K2UOS3 (Immm) was studied in r²SCAN, where its calculated bandgap energy equals 0.9 eV.
Within r²SCAN, AgSbTe (Pnma) is found to have a calculated bandgap energy of 0.0 eV.
Cu16Mg7Sn8ReTe32 (I-42m) was studied in r²SCAN+rVV10, where its calculated bandgap energy equals 0.0 eV.
Within HSE06, InGa2AlO6 (P-1) is found to have a calculated bandgap energy of 4.1 eV.
Within r²SCANh, Ca6TiO8 (Fm-3m) is found to have a calculated bandgap energy of 4.9 eV.
Within r²SCAN+rVV10, K6HgSe4 (P63mc) is found to have a calculated bandgap energy of 1.7 eV.
Sr2ScSbO6 (P21/c) was studied in TASK, where its calculated bandgap energy equals 5.0 eV.
Cu16Mg7FeO32 (P1) was studied in HSE06, where its calculated bandgap energy equals 1.1 eV.